Calculated properties

1. amorphous SiO2 with 4.1 Si-CH3 per nm², C atom (in C2H4; bonded to 2 H and C, and to Si of the surface) of reacted C2H4 (turned into C3H7 (with CH3 from the slab, on Si)), coverage 0.69 per nm²: PBEsol ΔSCF on r2SCAN+rVV10 geometries (remark: not checked against measurements; one small patch, and a learned potential made the glass; other products may be lower) ΔEB(C 1s) relative to C coordinated by 2 H and one C in C2H4 gas -1.52 eV
2. bare Ir(111), C atom (in C14H17Ru; bonded to H, 2 C and Ru; one of 7 alike) of the adsorbed product of the step Ru(EtCp)2 → C14H17Ru* + H* (Ru(EtCp)2 dissociates at a C-H bond of an ethyl's CH3), coverage 0.98 per nm²: RPBE ΔSCF on r2SCAN+rVV10 geometries (remark: not checked against measurements; the product may have lower forms; a charge-transfer final state, so the main line may lie higher) ΔEB(C 1s) after adding the work function Φ of the adsorbate-free surface, relative to C bound to H, 2 C and Ru in gaseous (EtCp)2Ru (1.43, 1.43 and 2.18 Å from its non-H neighbors) 0.38 eV
3. hydroxylated m-ZrO2(-111) at a bridging OH coverage of 4.5 nm⁻², C atom (in C9H17N2O3Zr; bonded to H, 2 C and Zr; C-C 1.41 to 1.52 Å, C-Zr 2.50 Å; one of 2 alike) of the adsorbed product of the step O-Zr(C5H5)(NMe2)2* + O3 → O-Zr(NMe2)2(C5H5O3)* (earlier: ZrCp(NMe2)3 binds at O-H and loses NMe2 as HNMe2), surface concentration Γ = 0.75 nm⁻²: HSE06 ΔSCF on r2SCAN+rVV10 geometries (remark: not checked against measurements; the product may have lower forms) core-level C 1s binding-energy shift (relative to C bonded to H, 2 C and Zr in gaseous ZrCp(NMe2)3) -1.40 eV
4. cubic diamond (C), B-N pair (B_C–N_C), charge 0, atom: C with 3 C at 1.53 to 1.54 Å and 1 B at 1.57 Å, 1.6 Å from the defect: HSE06 ΔSCF on r2SCAN geometries (remark: such values missed their lab check) ΔEB(C 1s) relative to the perfect crystal -1.28 eV
5. Si0.5Ge0.5(100)-(2×1):H with one H per dimer atom, C atom (in C5H9N2, which has no bond to the surface; bonded to H, C and N; one of 2 alike) of reacted 1,3-dimethylimidazol-2-ylidene (turned into C5H9N2 (with H from the slab, with no bond to the surface)), surface concentration Γ = 0.82 nm⁻²: HSE06 ΔSCF on r2SCAN+rVV10 geometries (remark: not checked against measurements; one random arrangement of the alloy; other products may be lower) core-level C 1s binding-energy shift (relative to C bonded to H, C and N in gaseous IMe) -0.64 eV
6. 4H-SiC, Si-O pair (Si_C–O_i), 4H polytype, charge +2, on the C site with 4 Si at 1.88 to 1.90 Å, atom: C with 5 Si at 1.94 to 2.21 Å, 2.0 Å from the defect: HSE06 ΔSCF on r2SCAN geometries (remark: such values missed their lab check) carbon 1s core-electron binding energy minus its value at the same site in the defect-free lattice 2.17 eV, C 1s core-level shift with respect to the site-averaged pristine bulk value 2.15 eV
7. bare (-111) surface of monoclinic HfO2, C atom (bonded to H, 2 C and Ru, and to Hf of the surface) of intact adsorbed Ru(EtCp)2, surface concentration Γ = 0.76 nm⁻²: r2SCAN ΔSCF on r2SCAN+rVV10 geometries (remark: not checked against measurements) core-level C 1s binding-energy shift (relative to C bonded to H, 2 C and Ru in gaseous Ru(EtCp)2, 1.43, 1.43 and 2.18 Å from its heavy neighbours) -0.03 eV, initial-state part of the C 1s shift (relative to C bonded to H, 2 C and Ru in gaseous Ru(EtCp)2, 1.43, 1.43 and 2.18 Å from its heavy neighbours) 1.04 eV, final-state (screening) part of the C 1s shift (relative to C bonded to H, 2 C and Ru in gaseous Ru(EtCp)2, 1.43, 1.43 and 2.18 Å from its heavy neighbours) -1.07 eV
8. β-Si3N4(0001) termination carrying 6.0 NH2 + 6.0 NH per nm², C atom (bonded to H, O and 2 C; one of 4 alike) of intact adsorbed Hf(OiPr)4, surface concentration Γ = 0.67 nm⁻²: r2SCAN ΔSCF on r2SCAN+rVV10 geometries (remark: not checked against measurements) core-level C 1s binding-energy shift (relative to C bonded to H, O and 2 C in gaseous Hf(OiPr)4) -1.30 eV, initial-state part of the C 1s shift (relative to C bonded to H, O and 2 C in gaseous Hf(OiPr)4) -0.46 eV, final-state (screening) part of the C 1s shift (relative to C bonded to H, O and 2 C in gaseous Hf(OiPr)4) -0.84 eV
9. InGaZnO4 (amorphous, bare surface), C atom (bonded to H, 2 C and Hf; one of 5 alike) of intact adsorbed HfCp(NMe2)3, surface concentration Γ = 0.86 nm⁻²: HSE06 ΔSCF on r2SCAN+rVV10 geometries (remark: not checked against measurements; one small patch, and a learned potential made the glass) C 1s binding energy shift relative to C bonded to H, 2 C and Hf in gas-phase HfCp(NMe2)3 0.88 eV
10. bare CoSi2(111), ending in a Si-Co-Si trilayer, C atom (bonded to O and 2 C, and to Co of the surface) of intact adsorbed hexafluoroacetylacetone (enol), coverage 0.91 per nm²: r2SCAN ΔSCF on r2SCAN+rVV10 geometries (remark: not checked against measurements) core-level C 1s binding-energy shift (relative to C bonded to O and 2 C in gaseous Hhfac, 1.23, 1.43 and 1.54 Å from its heavy neighbours, after adding the adsorbate-free surface's work function) -3.41 eV, initial-state part of the C 1s shift (relative to C bonded to O and 2 C in gaseous Hhfac, 1.23, 1.43 and 1.54 Å from its heavy neighbours, after adding the adsorbate-free surface's work function) -0.24 eV, final-state (screening) part of the C 1s shift (relative to C bonded to O and 2 C in gaseous Hhfac, 1.23, 1.43 and 1.54 Å from its heavy neighbours, after adding the adsorbate-free surface's work function) -3.17 eV
11. amorphous Al2O3 with 7.2 OH per nm², C atom (bonded to 2 H, C and Si) of intact adsorbed Si(nPr)Cl3, coverage 0.90 per nm²: HSE06 ΔSCF on r2SCAN+rVV10 geometries (remark: not checked against measurements; one small patch, and a learned potential made the glass; the surface is metastable, as it has a lower form; at best metastable, as a reacted form is lower; a bond of the surface opens) core-level C 1s binding-energy shift (relative to C bonded to 2 H, C and Si in gaseous Si(nPr)Cl3) -1.32 eV
12. pristine Ru(0001), C atom (in C14H16Ru; bonded to H, 2 C and Ru; one of 5 alike) of reacted Ru(EtCp)2 (split into C14H16Ru (on Ru) and 2 × H (on Ru)), surface concentration Γ = 0.99 nm⁻²: r2SCAN ΔSCF on r2SCAN+rVV10 geometries (remark: not checked against measurements; other products may be lower) ΔEB(C 1s) after adding the work function Φ of the adsorbate-free surface, relative to C bound to H, 2 C and Ru in gaseous (EtCp)2Ru (1.43, 1.43 and 2.18 Å from its non-H neighbors) -0.41 eV, initial-state part of the C 1s shift (relative to C bonded to H, 2 C and Ru in gaseous Ru(EtCp)2, 1.43, 1.43 and 2.18 Å from its heavy neighbours, after adding the adsorbate-free surface's work function) 1.86 eV, final-state (screening) part of the C 1s shift (relative to C bonded to H, 2 C and Ru in gaseous Ru(EtCp)2, 1.43, 1.43 and 2.18 Å from its heavy neighbours, after adding the adsorbate-free surface's work function) -2.27 eV
13. bare, unpassivated (110) RuAl, C atom (bonded to 3 H and N; one of 6 alike) of intact adsorbed SiH(NMe2)3, surface concentration Γ = 1.00 nm⁻²: r2SCAN ΔSCF on r2SCAN+rVV10 geometries (remark: not checked against measurements; at best metastable, as a reacted form is lower; the hole is probably overscreened in this small cell) C 1s CLS (ref.: C bonded to 3 H and N in SiH(NMe2)3 gas, WF of adsorbate-free surface added) -0.41 eV, final-state (screening) part of the C 1s shift (relative to C bonded to 3 H and N in gaseous SiH(NMe2)3, after adding the adsorbate-free surface's work function) -2.14 eV
14. clean C54-TiSi2(001), C atom (bonded to H and 2 C, and to Ti of the surface; one of 2 alike) of intact adsorbed thiophene, surface concentration Γ = 0.64 nm⁻²: r2SCAN ΔSCF on r2SCAN+rVV10 geometries (remark: not checked against measurements; the thin slab distorts; the surface is metastable, as it has a lower form) core-level C 1s binding-energy shift (relative to C bonded to H and 2 C in gaseous thiophene, after adding the adsorbate-free surface's work function) -2.37 eV, initial-state part of the C 1s shift (relative to C bonded to H and 2 C in gaseous thiophene, after adding the adsorbate-free surface's work function) 0.81 eV, final-state (screening) part of the C 1s shift (relative to C bonded to H and 2 C in gaseous thiophene, after adding the adsorbate-free surface's work function) -3.18 eV
15. bare Mo(110), C atom (in C5H4; bonded to H and 2 C, and to Mo of the surface; one of 2 alike) of the adsorbed product of the step C5H5* → C5H4* + H* (earlier: Cp is adsorbed alone), coverage 0.89 per nm²: r2SCAN ΔSCF on r2SCAN+rVV10 geometries (remark: not checked against measurements; the product may have lower forms) core-level C 1s binding-energy shift (relative to C bonded to H and 2 C in gaseous CpH, 1.35 and 1.46 Å from its heavy neighbours, after adding the adsorbate-free surface's work function) -1.04 eV, initial-state part of the C 1s shift (relative to C bonded to H and 2 C in gaseous CpH, 1.35 and 1.46 Å from its heavy neighbours, after adding the adsorbate-free surface's work function) 2.02 eV, final-state (screening) part of the C 1s shift (relative to C bonded to H and 2 C in gaseous CpH, 1.35 and 1.46 Å from its heavy neighbours, after adding the adsorbate-free surface's work function) -3.06 eV
16. silicon (100) surface in the 2×1 reconstruction with one chlorine atom bonded to each dimer atom, C atom (in CH3; bonded to 3 H, and to Si of the surface) of reacted InMe3 (split into C2H6ClIn (with Cl from the slab, with no bond to the surface) and CH3 (on Si)), surface concentration Γ = 0.85 nm⁻²: PBEsol ΔSCF on r2SCAN+rVV10 geometries (remark: not checked against measurements; other products may be lower) ΔBE(C 1s) vs. C bonded to 3 H and In in InMe3(g) -0.11 eV
17. In2O3(111) (bixbyite, hydroxylated, bridging OH: 3.4 nm⁻²), C atom (in C9H24HfN3; bonded to 3 H and C; one of 3 alike) of the adsorbed product of the step O-H* + Hf(NEtMe)4 → O-Hf(NEtMe)3* + HNEtMe, surface concentration Γ = 0.56 nm⁻²: HSE06 ΔSCF on r2SCAN+rVV10 geometries (remark: not checked against measurements; the product may have lower forms) C 1s core-level shift vs. C bound to 3 H and another C in gas-phase TEMAH -1.44 eV
18. SiO2 on 3C-SiC(001), C atom (bonded to 4 Si at 1.85 to 1.89 Å; 1.8 Å into the 3C-SiC from the interface) in a stack: r2SCAN ΔSCF on HSE06 geometries (remark: atoms' shifts narrowly missed their lab check; one small model of the interface) core-level C 1s binding-energy shift (relative to the mean line inside the 3C-SiC) 0.01 eV
19. bare Cu(111), C atom (bonded to 3 H and C) of intact adsorbed BuNH2, coverage 1.14 per nm²: PBEsol ΔSCF on r2SCAN+rVV10 geometries (remark: not checked against measurements; the hole is probably overscreened in this small cell) core-level C 1s binding-energy shift (relative to C bonded to 3 H and C in gaseous BuNH2, after adding the adsorbate-free surface's work function) -0.82 eV
20. 2H-MoS2, C-H pair (C_S–H_i), 2H polytype, at the measured lattice, charge -1, atom: C with 1 H at 1.09 Å and 3 Mo at 2.11 Å, part of the defect: HSE06 ΔSCF on r2SCAN geometries (remark: such values missed their lab check) C 1s XPS chemical shift vs. C on the S site (q = -2) 0.99 eV
21. clean Ge(100)-p(2×2) surface with asymmetric dimers, C atom (in C2H5Zn; bonded to 2 H, C and Zn) of reacted ZnEt2 (split into C2H5Zn (on Ge) and C2H5 (on Ge)), surface concentration Γ = 0.78 nm⁻²: HSE06 ΔSCF on r2SCAN+rVV10 geometries (remark: not checked against measurements; other products may be lower) core-level C 1s binding-energy shift (relative to C bonded to 2 H, C and Zn in gaseous ZnEt2) -1.19 eV
22. pristine Rh(111), C atom (in C2H6In; bonded to 3 H and In; one of 2 alike) of the adsorbed product of the step InMe3 → InMe2* + Me*, surface concentration Γ = 1.01 nm⁻²: RPBE ΔSCF on r2SCAN+rVV10 geometries (remark: not checked against measurements; the product may have lower forms) C 1s core-electron binding energy shift (ΔCEBE) from C attached to 3 H and one In in gaseous Me3In, with the substrate's pre-adsorption work function φ added -1.47 eV
23. OH-covered β-Ga2O3(010) (terminal hydroxyl density 5.8 nm⁻², bridging hydroxyl density 5.8 nm⁻²), C atom (in C6H18HfN3; bonded to 3 H and N; one of 6 alike) of the adsorbed product of the step O-H* + Hf(NMe2)4 → O-Hf(NMe2)3* + HNMe2, surface concentration Γ = 0.73 nm⁻²: r2SCAN ΔSCF on r2SCAN+rVV10 geometries (remark: not checked against measurements; the product may have lower forms) C 1s core-electron binding energy shift (ΔCEBE) relative to C coordinated by 3 H and one N in the free TDMAH molecule -0.92 eV, carbon 1s chemical shift (initial-state part, relative to carbon bonded to 3 H and N in TDMAH vapour) -0.11 eV, final-state (FS) term of the C 1s CLS vs. C coordinated by 3 H and N in a free TDMAH molecule -0.81 eV
24. bare, unpassivated (110) GaAs, C atom (bonded to H, N and C; one of 2 alike) of intact adsorbed pyridine, surface concentration Γ = 0.74 nm⁻²: HSE06 ΔSCF on r2SCAN+rVV10 geometries (remark: not checked against measurements; less sure, as electrons probably drifted into a level that the hole pulls down) core-level C 1s binding-energy shift (relative to C bonded to H, N and C in gaseous pyridine) -0.28 eV